| formula | case | method | surface energy γ [J m-2] |
|---|---|---|---|
| K2PtCl6-type potassium hexachlorotitanate(IV) | (1 1 1)-oriented surface, 5.6 Å slab | r²SCAN | 0.1 |